formula & theory & remark & log10 of the desorption rate constant in s⁻¹ (200 °C) & log10 of the desorption rate constant in s⁻¹ (300 °C) & log10 of the desorption rate constant in s⁻¹ (400 °C) \\
\hline
CO adsorbed on Mo(111) & detailed balance with unit sticking on RPBE//rev-vdW-DF2 & the same calculation in rev-vdW-DF2 missed its lab check on binding energies & 1.5 & 4.0 & 5.8 \\
SiHF3 adsorbed on the (010) surface of NiSi with mixed Ni/Si termination (lattice parameters b < a < c) & detailed balance with unit sticking on r²SCAN+rVV10//rev-vdW-DF2 & the same calculation in rev-vdW-DF2 missed its lab check on binding energies; some starts fell apart, so it may be short-lived & 10.1 & 11.1 & 11.8 \\
WOBr/W(110) & detailed balance with unit sticking on rev-vdW-DF2 & this method missed its lab check on binding energies & -52.1 & -39.8 & -31.1 \\
HCl* on Al/Sc-terminated Al3Sc(111) & detailed balance with unit sticking on rev-vdW-DF2 & this method missed its lab check on binding energies; some starts fell apart, so it may be short-lived & 10.0 & 10.6 & 10.9 \\
HF(ads) on Si-terminated MoSi2(112), tetragonal phase & detailed balance with unit sticking on r²SCAN+rVV10//rev-vdW-DF2 & the same calculation in rev-vdW-DF2 missed its lab check on binding energies & 10.9 & 11.4 & 11.6 \\
AlH(CH3)Cl* on Al/Co-terminated CoAl(110) & detailed balance with unit sticking on RPBE//rev-vdW-DF2 & the same calculation in rev-vdW-DF2 missed its lab check on binding energies; some starts fell apart, so it may be short-lived & -2.9 & 0.5 & 2.9 \\
C2H2* on Si-terminated IrSi(011) (setting with b < a < c) & detailed balance with unit sticking on rev-vdW-DF2 & this method missed its lab check on binding energies & -5.7 & -1.7 & 1.2 \\
CoCp2 adsorbed on Co/Si-terminated CoSi(100) & detailed balance with unit sticking on r²SCAN+rVV10//rev-vdW-DF2 & the same calculation in rev-vdW-DF2 missed its lab check on binding energies; the energy of spin polarization is rev-vdW-DF2's; the slab's lower magnetic state isn't used & 4.8 & 7.1 & 8.6 \\
Ti(CH3)2Cp2 adsorbed on Si-terminated C49-TiSi2(021) (axes a < c < b) & detailed balance with unit sticking on optB88-vdW//rev-vdW-DF2 & the same calculation in rev-vdW-DF2 missed its lab check on binding energies & 5.0 & 7.3 & 8.8 \\
NO/Ir(111) & detailed balance with unit sticking on RPBE//rev-vdW-DF2 & the same calculation in rev-vdW-DF2 missed its lab check on binding energies & 0.9 & 3.7 & 5.6 \\
NiCl2 on the Si-terminated (111) surface of NiSi2 & detailed balance with unit sticking on RPBE//rev-vdW-DF2 & the same calculation in rev-vdW-DF2 missed its lab check on binding energies & -5.7 & -1.9 & 0.8 \\
AlBr3 on the Al-terminated (110) surface of Al3Ti & detailed balance with unit sticking on r²SCAN+rVV10//rev-vdW-DF2 & the same calculation in rev-vdW-DF2 missed its lab check on binding energies & -6.6 & -2.6 & 0.2 \\